Simulation summary

[DFT-r2SCAN] Ba6 Bi1 Ga2 (Immm): volume per atom = 44.3 Å³/atom